Calculated properties

- GaInNAs (space group Pmm2, no. 25): SCAN DOS within ~0.2 eV of EF 0.212 states/eV per atom, average Fermi velocity 4.993 10⁵ m/s
- GeSi3 (space group Pmn21), +1.5% biaxial strain in the (001) plane: DFT (PBE) (remark: doubtful: the gap is so narrow that the bands may be inverted) directionally averaged hole effective mass (harmonic mean) 0.177 m0
- Ta2N2PCl (space group Pc, no. 7), ε_biax = +2% in the (010) plane, all other strains zero: DFT (PBE) DOS within ~0.4 eV of EF 0.277 states/eV per atom, energy relative to the unstrained structure 10.69 meV atom⁻¹, average in-plane stress (tensile positive) 5.761 GPa
- 2H-WSe2 (space group P63/mmc), -1% biaxial strain in the (0001) plane: r2SCAN0 calculated E_gap 2.13 eV [experimental value: WSe2 (P63/mmc): band gap 1.2 eV (n-type)]
- Ti2LaLiO6 (space group I-42m, no. 121), pressurized to 9 GPa: PET-OMAD-S (machine-learned potential) atomic volume 10.6 Å3/atom
- Si5C3Ge2 (space group Cm, no. 8), uniaxial [001] strain of +3.6%: DFT (PBEsol) DOS within ~0.2 eV of EF 0.232 states/eV per atom, stress along the uniaxial loading direction (positive for tension) 5.375 GPa
- Cd2ZnF2Br4 (space group Pmmm, no. 47): DFT (r2SCAN) atomic volume 28.8 Å3/atom
- rock-salt NaF (space group Fm-3m), at 4 GPa: DFT (PBEsol) calculated E_gap 6.49 eV [experimental value: NaF (NaCl structure, Fm-3m) at ambient pressure: band gap 11.6 eV]
- tetratantalum hafnium pentacarbide (HfTa4C5) (space group Immm, no. 71), uniaxial [001] strain of +0.5%: DFT (PBEsol) DOS within ~0.2 eV of EF 0.269 states/eV per atom
- Hf2PbSrO6 (space group Pmm2, no. 25), (001) in-plane biaxial strain of -1.5%: DFT (PBE) average in-plane stress (tensile positive) -4.186 GPa
- Al5P4As (space group R3m): DFT (r2SCAN) directionally averaged hole effective mass (harmonic mean) 0.391 m0
- VTiC2 (space group Imma, no. 74): GFN1-xTB (tight binding) polycrystalline transverse sound velocity 4.719 km s⁻¹, Debye temperature from elastic constants 751.2 K
- NbBiCa2O6 (space group P4/mmm, no. 123): WC (remark: doubtful: it includes the strain energy of another functional's geometry) heat of formation -2.17 eV per atom
- Th2Ge (space group I4/mcm): r2SCAN+SOC DOS within ~0.2 eV of EF 0.642 states/eV per atom
- Nb8C3N5 (space group Pmmm), +1.5% biaxial strain in the (001) plane: DFT (PBE) atomic volume 11.2 Å3/atom
- ordered SrZr0.5Ti0.5O3 (space group I4/m, no. 87): rev-vdW-DF2 electron band mass 0.73 m0